{"compound": "rock salt indium arsenide", "space_group": "Fm-3m", "method": "DFT-r2SCAN", "reflectance at 450 nm [%]": 66, "reflectance at 550 nm [%]": 59, "reflectance at 633 nm [%]": 51, "reflectance at 650 nm [%]": 50}
{"compound": "strontium niobium oxide SrNbO3", "space_group": "R-3c", "method": "DFT-r2SCAN", "reflectance at 450 nm [%]": 4, "reflectance at 550 nm [%]": 15, "reflectance at 633 nm [%]": 75, "reflectance at 650 nm [%]": 78}